Simulation summary

## CH2CH on Ir(111) with 7.8 preadsorbed CH per nm², periodic surface cell of 1.03 square nanometres
rev-vdW-DF2 results
shortest C–Ir bond length between adsorbate and surface: 2.08 Å
length of the C–H bond in the adsorbed state: 1.10 Å
C–C bond length in the adsorbate: 1.48 Å